Formula	Case	Functional	Remark	Result
isolated neutral Be–W diatomic system	lowest electronic state found, relative to the separated-atom limit	scalar-relativistic LDA	not checked against measurements; lacks spin-orbit coupling, which matters here	interaction energy (1.3 Å apart) 8.320 eV; interaction energy (1.4 Å apart) 4.997 eV; interaction energy (1.5 Å apart) 2.765 eV; interaction energy (1.6 Å apart) 1.255 eV; interaction energy (1.8 Å apart) -0.334 eV; interaction energy (2 Å apart) -1.608 eV
an isolated pair of neutral Al and Ga atoms	lowest electronic state found, relative to the separate atoms	scalar-relativistic ωB97M-V	not checked against measurements	interaction energy (0.5 Å apart) 796.1 eV; interaction energy (0.6 Å apart) 469.0 eV; interaction energy (0.7 Å apart) 276.6 eV; interaction energy (0.8 Å apart) 163.1 eV; interaction energy (0.9 Å apart) 99.54 eV; interaction energy (1 Å apart) 63.57 eV
an isolated pair of neutral I and Ir atoms	lowest electronic state found, relative to the separate atoms	scalar-relativistic r2SCAN	not checked against measurements; lacks spin-orbit coupling, which matters here	interaction energy (2 Å apart) -0.172 eV; interaction energy (2.2 Å apart) -2.363 eV
isolated neutral Ca–Tc diatomic system	lowest electronic state found, relative to the separated-atom limit	scalar-relativistic ωB97M-V	not checked against measurements	interaction energy (1.2 Å apart) 46.10 eV; interaction energy (1.3 Å apart) 28.83 eV; interaction energy (1.4 Å apart) 17.66 eV; interaction energy (1.5 Å apart) 10.54 eV; interaction energy (1.6 Å apart) 6.163 eV; interaction energy (1.8 Å apart) 2.150 eV
isolated neutral Be–V diatomic system	lowest electronic state found, relative to the separated-atom limit	scalar-relativistic Hartree-Fock	not checked against measurements	interaction energy (0.07 Å apart) 11614.4 eV; interaction energy (0.1 Å apart) 6857.6 eV; interaction energy (0.125 Å apart) 4828.7 eV; interaction energy (0.15 Å apart) 3575.6 eV; interaction energy (0.2 Å apart) 2134.1 eV; interaction energy (0.25 Å apart) 1350.4 eV
an isolated pair of neutral Cu and Br atoms	lowest electronic state found, relative to the separate atoms	scalar-relativistic Hartree-Fock	not checked against measurements	interaction energy (1.2 Å apart) 39.36 eV; interaction energy (1.3 Å apart) 24.57 eV; interaction energy (1.4 Å apart) 15.01 eV; interaction energy (1.5 Å apart) 8.732 eV; interaction energy (1.6 Å apart) 4.609 eV; interaction energy (1.8 Å apart) 0.182 eV
isolated neutral Ru–Rh diatomic system	lowest electronic state found, relative to the separated-atom limit	scalar-relativistic MP2	not checked against measurements; less sure, as one determinant describes the pair poorly	interaction energy (2 Å apart) -1.914 eV
Ga + Ga system (two neutral atoms in free space)	lowest electronic state found, relative to the separated-atom limit	scalar-relativistic ωB97M-V	not checked against measurements	interaction energy (0.6 Å apart) 836.9 eV; interaction energy (0.7 Å apart) 484.7 eV; interaction energy (0.8 Å apart) 292.2 eV; interaction energy (0.9 Å apart) 172.8 eV; interaction energy (1 Å apart) 103.2 eV; interaction energy (1.1 Å apart) 63.47 eV